When barium titanate [P4mm, no. 99] (tetragonal perovskite, [101] uniaxial tensile stress, remaining stresses relaxed to zero) is calculated with r²SCAN (remark: not checked against measurements; in r2SCAN the structure is unstable, or nearly so, even before it's strained; the functionals may not fail in the same way; earlier instabilities weren't tested; the crystal gives way abruptly), the engineering tensile strain at the peak stress is 12.5 %. We ran RPBE on zirconium nitride [Fm-3m, no. 225] ([211] tensile deformation with full transverse and shear relaxation) (remark: not checked against measurements) and found that its engineering tensile strain at the peak stress is 15 %.